Simulation summary

According to r²SCAN+rVV10, carbon (C) (P6<sub>3</sub>/mmc) has a nearest neighbours (C–C) of 1.42 Å.
According to HSE06 hybrid DFT, Mg<sub>2</sub>CdZnSe<sub>4</sub> (I-42m) has a calculated least direct gap of 2.72 eV, a calculated band gap with spin-orbit coupling of 2.58 eV and a calculated least direct gap with spin-orbit coupling of 2.58 eV.
According to r²SCAN+U, CsCuInP<sub>6</sub>O<sub>18</sub> (P-1) has a magnetisation of 0.029 T.
At the HSE06 hybrid DFT level, Mg<sub>2</sub>ScSe<sub>3</sub> (C2/m) shows a sizes of the largest moments within atomic spheres (Sc) of 0.54 μB.
At the r²SCAN+rVV10 level, Y2AsTe (P63/mmc) shows a band centre from the Fermi level (filled shells, Te 5s) of -12.28 eV, an electrons per atom (filled shells, Te 5p) of 4.6 and a band centre from the Fermi level (filled shells, Te 5p) of -3.90 eV.
At the r²SCAN+U shifted to the HSE06 gap level, Sr<sub>3</sub>Fe<sub>2</sub>(SeO<sub>3</sub>)<sub>6</sub> (R-3c) shows a refractive index at long wavelengths of 1.87, an electronic permittivity of 3.49, a refractive index at 589 nm of 1.92, a birefringence at long wavelengths of 0.126, a birefringence at 589 nm of 0.138 and a Abbe number of 22.
According to r2SCAN meta-GGA, K2Cr2NpS6 (C2/m) has an electron density of states mass of 1.6 m_e, an effective density of conduction states at 300 K of 4.9e+19 per cm³, a distance to the next conduction band of its spin of 0.42 eV, a distance to the conduction bottom of the other spin of 0.91 eV, a hole mass of 8.4 m_e and a hole density of states mass of 7.8 m_e.
According to r2SCAN meta-GGA, Sr<sub>2</sub>(PO<sub>4</sub>)I (P2<sub>1</sub>/c) has an electron mass (along b) of 0.35 m_e, an electron mass (along c) of 0.37 m_e and an electron mass (normal to the bc plane) of 0.61 m_e.
At the r2SCAN meta-GGA level, Eu<sub>3</sub>Pd<sub>2</sub> (R-3) shows a states at the Fermi level per eV per atom of its element (Eu 5d) of 0.57, a states at the Fermi level per eV per atom of its element (Eu 4f) of 0.40 and a states at the Fermi level per eV per atom of its element (Pd 4d) of 0.12.
At the r2SCAN meta-GGA level, cesium hexafluorohafnate (Cs<sub>2</sub>HfF<sub>6</sub>) (P-3m1) shows a bulk modulus of 25 GPa.
At the r²SCAN+U level, CaMnFeF<sub>6</sub> (P4<sub>2</sub>nm) shows a field gradient Vzz (Ca) of 2.71 ×10²¹ V/m², a field gradient's asymmetry (Ca) of 0.29, a quadrupole coupling size (Ca) of 2.67 MHz, a highest NQR line (Ca) of 0.568 MHz, a field gradient Vzz (Mn) of 3.02 ×10²¹ V/m² and a field gradient's asymmetry (Mn) of 0.42.
At the r2SCAN meta-GGA level, Zn<sub>2</sub>InGa<sub>2</sub> (I4/mmm) shows an interband ε2 (3 eV) of 9.1 and an interband ε2 (5 eV) of 1.9.